Calculated properties

According to r²SCAN+rVV10, a shorted capacitor of wurtzite Al0.67Sc0.33N (0001) between Pt(111) electrodes (8 cation planes thick, ordered alloy with zigzag chains of the rarer cation, fcc Pt strained to fit the film, abrupt single-domain model, with Ga in place of all the outermost cations at its top interface, polarized away from the top interface, at the interface that the polarization points toward) (remark: not checked against measurements) has a d(outermost film cations–first electrode plane) of 2.42 angstrom, a buckling Δz of the first electrode plane of 0.07 angstrom, a net charge of the nearer electrode half by Bader partitioning, normalised to interface area of -5.39 e/nm², a mean N Bader charge (outermost N sites of the film) of -2.19 e and a maximum height of the film's N atoms above its outermost cation plane of -0.47 angstrom.

At the r²SCAN+rVV10 level, a shorted thin-film capacitor of wurtzite-structured Al0.67Sc0.33N(0001) with Ti-terminated TiN(111) as top and bottom electrodes (8 cation planes thick, ordered alloy with zigzag chains of the rarer cation, rock-salt TiN strained to fit the film, single domain, with 1/3 O added for each outermost cation at its top interface, polarized away from the top interface, at the interface that the polarization points toward) (remark: not checked against measurements; the electrode is strained by up to 5.6%; an interface reacted) shows a d(outermost film cations–first electrode plane) of 2.62 angstrom, a buckling Δz of the first electrode plane of 0.20 angstrom, a net charge of the nearer electrode half by Bader partitioning, normalised to interface area of -0.23 e/nm², a mean N Bader charge (outermost N sites of the film) of -2.23 e and a maximum height of the film's N atoms above its outermost cation plane of -0.54 angstrom.